We ran DFT-HSE06 on amorphous InGaZnO4 containing an H_i defect (168-atom sample no. 1, Fermi level at the conduction band minimum, against ½H2) (remark: a learned potential made the glass; not checked against measurements; includes a lasting rearrangement of the glass) and found that its lowest formation energy over all sites for a hydroxyl next to two trapped electrons at charge -1 is -0.11 eV.